Computed values

non-crystalline Ga-Zn oxide of metal composition Ga:Zn = 5:1, Ga atom (bonded to 5 O at 1.84 to 2.34 Å), pristine, quenched model 8 by HSE06 on r²SCAN geometries (remark: such values missed their lab check; a learned potential made the glass; the sign means little, as η is near 1) -> quadrupole coupling C_Q of ⁷¹Ga 11.2 MHz